Computed values

rhombohedral AlBaCuZn (R3m, No. 160) | SevenNet-0 (machine-learned potential) | C$_{44}$: 12.16 GPa | Poisson's ratio (Hill): 0.328 | longitudinal sound speed in the polycrystalline material: 3.565 km s⁻¹ | polycrystalline transverse sound velocity: 1.802 km s⁻¹ | Debye temperature (elastic): 207.4 K
Cd2Zn5STe6 (R3m) | PET-OMat-S (machine-learned potential) | C$_{44}$: 15.87 GPa | Poisson's ratio (Hill): 0.310 | longitudinal sound speed in the polycrystalline material: 3.447 km s⁻¹ | polycrystalline transverse sound velocity: 1.809 km s⁻¹ | Debye temperature (elastic): 193.8 K
rhombohedral BeBiO$_3$ (R3, No. 146) | PBEsol | C$_{44}$: -0.17 GPa
rhombohedral ordered HgS$_{0.8}$Te$_{0.2}$ (R3m, No. 160) | MACE-MPA-0+D3(BJ) (machine-learned potential) | C$_{44}$: 8.14 GPa | Poisson's ratio (Hill): 0.399 | longitudinal sound speed in the polycrystalline material: 2.892 km s⁻¹ | polycrystalline transverse sound velocity: 1.186 km s⁻¹ | Debye temperature (elastic): 131.8 K
rhombohedral Al$_2$Ga$_4$InSb$_7$ (R3m, No. 160) | PET-OMat-S (machine-learned potential) | C$_{44}$: 23.38 GPa | Poisson's ratio (Hill): 0.248 | empirically estimated Vickers hardness: 3.962 GPa | longitudinal sound speed in the polycrystalline material: 3.966 km s⁻¹ | polycrystalline transverse sound velocity: 2.296 km s⁻¹ | Debye temperature (elastic): 241.6 K
PtPb3SeTe3 (R3m) | SevenNet-l3i5 (machine-learned potential) (remark: doubtful: it relaxed to a cell whose proportions differ from the given one's by over 8%) | C$_{44}$: 29.82 GPa | Poisson's ratio (Hill): 0.326 | longitudinal sound speed in the polycrystalline material: 2.856 km s⁻¹ | polycrystalline transverse sound velocity: 1.453 km s⁻¹ | Debye temperature (elastic): 156.6 K
trigonal IrO$_6$RhSr (P312, No. 149) | r2SCAN | C$_{44}$: 38.08 GPa | largest on-site spin moment: 0.843 μB
tetragonal GeTi$_3$Zn$_2$ (P4/mmm, No. 123) | PET-OMat-S (machine-learned potential) | C$_{44}$: 75.49 GPa | Poisson's ratio (Hill): 0.330 | longitudinal sound speed in the polycrystalline material: 5.136 km s⁻¹ | polycrystalline transverse sound velocity: 2.587 km s⁻¹ | Debye temperature (elastic): 345.6 K